DFT results

We ran WC on CdAl2GeSbAs3 (Cm) and found that its calculated band gap is 0.53 eV.